* GaNaOS (Cmc21): hybrid DFT (HSE06) theoretical energy band gap 4.19 eV
* w-boron nitride (P63mc): hybrid DFT (HSE06) theoretical energy band gap 6.53 eV; vs measured: BN (hexagonal, P63/mmc): band gap 6.4 eV (approximate)
* SnZn11Te8Se4 (P1): r²SCAN+rVV10 theoretical energy band gap 1.03 eV
* ordered Sr0.5Ca0.5SO4 (P-1): hybrid DFT (HSE06) theoretical energy band gap 7.99 eV
* MgK2GeS4 (Fddd): hybrid DFT (HSE06) theoretical energy band gap 3.97 eV
* Zr3As2N2 (P-3m1): DFT-PBEsol theoretical energy band gap 0.00 eV
* Tl2Ge5S6 (P21/c): hybrid DFT (HSE06) theoretical energy band gap 1.12 eV
* W2RbO6 (Fd-3m): DFT (r2SCAN) theoretical energy band gap 0.00 eV
* ordered Mg0.25Hg0.5Cd0.25Ge0.5Si0.5P2 (P1): DFT (r2SCAN) theoretical energy band gap 1.48 eV
* Ba3SrC6 (P21): hybrid DFT (HSE06) theoretical energy band gap 1.42 eV
* Sn3Ba4O10 (Cmce): hybrid DFT (HSE06) theoretical energy band gap 4.66 eV
* BiPb2TlCs4F12 (P-1): PBE0 theoretical energy band gap 4.64 eV
* Si2ON2 (Cmc21): hybrid DFT (HSE06) theoretical energy band gap 6.60 eV
* NiSeS (Pmn21): r²SCAN+rVV10 theoretical energy band gap 0.33 eV
* LiGa2PN4 (I-4): hybrid DFT (HSE06) theoretical energy band gap 4.25 eV
* CoMo2B2 (Immm): DFT (r2SCAN) theoretical energy band gap 0.00 eV